Simulation summary

compound	space group	system	method	result	expt.
KBiO(SO₄)	P1̄	(010) surface	r2SCAN	γ_surf 0.3 J m⁻²	-
Zr3Ru2OsB3	P2/m	(301) surface	r2SCAN	γ_surf 3.1 J m⁻²	-
CsTaTeO6	P4122	-	r2SCAN	average volume per atom 15 Å^3/atom	-
LiTlCd₂Te₄ (lithium thallium cadmium telluride)	I4̄2m	neutral Cd monovacancy (V_Cd)	r2SCAN+rVV10	total magnetic moment difference (cell with one vacancy minus perfect cell) 0.00 Bohr magnetons	-
Y3Ge4SiBr	Pmmn	-	r2SCAN+rVV10	average volume per atom 22 Å^3/atom	-
calcium monotelluride	F4̄3m	-	r2SCAN+rVV10	formation energy -1.6 eV atom⁻¹	CaTe (NaCl type, Fm-3m): formation enthalpy = -65 kcal/mol (298 K)
C15 ScAl₂(100) surface	-	-	r2SCAN	γ_surf 1.5 J m⁻²	-
Ba₄Ga₂O₇ (barium gallium oxide)	P2₁/c	(010) surface	r2SCAN	γ_surf 0.8 J m⁻²	-